With r2SCAN on r2SCAN+rVV10 geometries, we obtain for a Cl atom (bonded to W; Cl-W 2.30 Å) of intact adsorbed WOCl4 on Ir(111)-(2×2) with 0.25 ML of O in fcc sites (adsorption density 0.98 nm⁻²) (remark: partly dissociated, with a bond stretched by over 18%; at best metastable, as a reacted form is lower; a bond of the surface opens) a Bader charge on Cl in the ground state of -0.49 e, a Cl Bader charge (core-hole state, incl. hole charge) of 0.06 e and a screening electrons gained by the adsorbate with the core hole (Bader count, which overstates charge transfer) of 0.76.
Calculations on a Cl atom (in Cl3Ti; bonded to Ti) of the adsorbed product of the step O-H* + TiCl4 → O-TiCl3* + HCl on (0001)-oriented hexagonal La2O3 with a hydroxylated surface carrying 10.0 OH sites per nm² (adsorption density 0.83 nm⁻²) with r2SCAN on r2SCAN+rVV10 geometries (remark: one of several forms of this termination; the surface is metastable, as it has a lower form; the product may have lower forms; a little less sure, as it converged slowly) yield a Cl Bader charge (core-hole state, incl. hole charge) of 0.04 e and a screening electrons gained by the adsorbate with the core hole (Bader count, which overstates charge transfer) of 0.26.